Crystal, Symmetry, Case, Functional, Remark, Result
YPd2Si, "P63/mmc, No. 194", "(10-10) surface, thickness t = 11.0 Å", SCAN+rVV10, doubtful, density of electronic states g(E) within roughly 0.2 eV on either side of the Fermi level 0.507 states/eV per atom
Y3Ag2Al, "P-3m1, No. 164", "(10-10) surface, thickness t = 13.1 Å", GGA-PBEsol, -, density of electronic states g(E) within roughly 0.2 eV on either side of the Fermi level 0.889 states/eV per atom
Mg2Ga2Al3, "C2/m, No. 12", "(010) surface, thickness t = 10.1 Å", r²SCAN, doubtful, density of electronic states g(E) within roughly 0.2 eV on either side of the Fermi level 0.377 states/eV per atom
MnFeB2, "Amm2, No. 38", -, MS-PBEl, -, density of electronic states g(E) within roughly 0.2 eV on either side of the Fermi level 0.408 states/eV per atom; mean Fermi speed 4.038 10⁵ m/s; spin polarization P close to the Fermi level -10.01 %; largest local spin magnetic moment μ_spin 2.456 μ_B
Mg2Ga, P-62m, "(10-10) surface, 6.7 Å film", HSE, doubtful, density of electronic states g(E) within roughly 0.2 eV on either side of the Fermi level 0.218 states/eV per atom
Ag2AsSe3, "Imm2, No. 44", -, SG4, -, density of electronic states g(E) within roughly 0.2 eV on either side of the Fermi level 0.471 states/eV per atom
Zr2CrN3, "Immm, No. 71", "(010) surface, thickness t = 6.7 Å", HSE, -, density of electronic states g(E) within roughly 0.2 eV on either side of the Fermi level 0.145 states/eV per atom; spin polarization P close to the Fermi level -16.07 %; largest local spin magnetic moment μ_spin 3.054 μ_B
Y2PtIn, -, "slab cut parallel to the (110) plane, approximately 10 Å thick, indexed in the unit cell of the ordered structure", optB86b-vdW, -, density of electronic states g(E) within roughly 0.2 eV on either side of the Fermi level 0.695 states/eV per atom
HfCu4Zn4, I4/mmm, "(100) surface, 12.6 Å film", r²SCAN, -, density of electronic states g(E) within roughly 0.2 eV on either side of the Fermi level 0.373 states/eV per atom
Zr2VN2, "C2/m, No. 12", "(110) surface, thickness t = 16.4 Å", LDA, -, density of electronic states g(E) within roughly 0.2 eV on either side of the Fermi level 0.530 states/eV per atom
Ti4FeNi, "Cmmm, No. 65", "(100) surface, thickness t = 8.4 Å", r²SCAN, -, density of electronic states g(E) within roughly 0.2 eV on either side of the Fermi level 0.928 states/eV per atom
Au2CuIn, "I4/mmm, No. 139", -, r²SCAN, -, density of electronic states g(E) within roughly 0.2 eV on either side of the Fermi level 0.265 states/eV per atom; mean Fermi speed 13.94 10⁵ m/s
CoNi2Al2, "I4/mmm, No. 139", "(001) surface, thickness t = 14.4 Å", r²SCAN+rVV10, -, density of electronic states g(E) within roughly 0.2 eV on either side of the Fermi level 0.590 states/eV per atom
Sc2ZrNiAu2Al3, "Amm2, No. 38", "(010) surface, thickness t = 12.5 Å", GGA-PBEsol, -, density of electronic states g(E) within roughly 0.2 eV on either side of the Fermi level 0.697 states/eV per atom
Cu4As, I4/m, "(110) surface, 8.2 Å film", GGA-PBEsol, -, density of electronic states g(E) within roughly 0.2 eV on either side of the Fermi level 0.342 states/eV per atom
CaPtP, "P-6m2, No. 187", "(11-20) surface, thickness t = 10.0 Å", HISS, doubtful, density of electronic states g(E) within roughly 0.2 eV on either side of the Fermi level 0.240 states/eV per atom